DFT results

compound; space group; system; theory; result
rhombohedral AlScLa2O6(11-20) surface; R-3, #148; 8.4 Å film; DFT (PBE); electron affinity 2.16 eV
Cu2InAlO4; C2/m; (010) surface, 7.7 Å film; RPBE; calculated band gap 0.28 eV